r²SCAN+rVV10 run on adsorbate-free Ge(001)-(2×1), reaction BH3(g) → BH2* + H* (dissociative adsorption; BH2 goes to the Ge atom and H to the Si atom) at the two atoms of one dimer (bare Ge and bare Si), slab model with a 2.56 nm² lateral cell finished: B-Ge distance at the transition state (a bond that the reaction forms) = 2.01 Å, H-Si distance at the transition state (a bond that the reaction forms) = 1.52 Å, B-H distance at the transition state (a bond that the reaction breaks) = 2.00 Å, lower bound on the transition state's imaginary frequency = 262 cm-1
r²SCAN+rVV10 run on SiMe3Cl adsorbed on fluorinated wurtzite ZnO(10-10), with 11.9 F per nm², molecular adsorption, coverage 0.75 nm⁻² (remark: the surface is metastable, as it has a lower form; at best metastable, as a reacted form is lower in r2SCAN+rVV10; a bond of the surface opens) finished: net Bader charge on the adsorbate = 0.14 e, vacuum level shift on adsorption = -1.29 eV
PBE0-D3(BJ)//ωB97X-D3(BJ) run on OsOF2 + F⁺ + 2e⁻ channel in the electron ionization of gas-phase OsOF3 (remark: not checked against measurements) finished: thermochemical threshold energy at 0 K = 21.01 eV
DFT-r2SCAN run on low-density amorphous InGaZnO4 (5.24 g/cm³), O atom (bonded to 2 Ga and 2 Zn; 3.13 Å from the defect) at an O vacancy (charge 0; the missing O was bonded to 2 Ga and 1 Zn; nearest metals Ga at 1.7 Å, Ga at 1.8 Å, Zn at 1.9 Å, Zn at 2.9 Å and Zn at 3.6 Å) (remark: such values missed their lab check; a learned potential made the glass; the sign means little, as η is near 1) finished: quadrupole coupling C_Q of ¹⁷O = -2.11 MHz, field-gradient asymmetry η = 0.93
rev-vdW-DF2 run on N_Ir in IrAl(110) (Al/Ir-terminated, site depth 4.4 Å), off-site relaxation of N (remark: this method missed its lab check on pure metals) finished: substitution energy (N taken from gaseous NH3 minus 3/2 H2, Ir returned to solid Ir) = 3.63 eV
ωB97M-V//ωB97X-D3(BJ) run on gas-phase dissociation Hf(SiMe3)(OMe)3⁻ → Hf(SiMe3)(OMe)2⁻ + OCH3 (remark: not checked against measurements; the ion is at best metastable; a dipole-bound anion wouldn't show in this basis) finished: dissociation energy at 0 K = 4.68 eV
LAK on r²SCAN geometries run on amorphous oxide of Ga and Zn in the atomic ratio 5:1, O atom (bonded to 3 Ga; 3.31 Å from the defect) at interstitial H (charge -1; as a hydroxyl; nearest metals Ga at 2.4 Å, Ga at 2.4 Å, Zn at 2.9 Å, Ga at 2.9 Å and Ga at 3.3 Å) (remark: such values missed their lab check; a learned potential made the glass; metals trap two of the electrons, and in HSE06 such forms are almost never as stable as charge +1) finished: quadrupole coupling C_Q of ¹⁷O = 6.21 MHz
rev-vdW-DF2 run on Si-terminated MnP-type RhSi(011) with one Si atom replaced by O at a depth of 1.4 Å, c > a > b cell setting, O does not stay on the site when relaxed finished: height of O above the clean surface's top atoms = -0.03 Å, displacement of O from the lattice site = 1.40 Å, distance from O to the nearest Si = 1.70 Å, Bader charge of O = -1.24 e, largest displacement of a host atom = 0.91 Å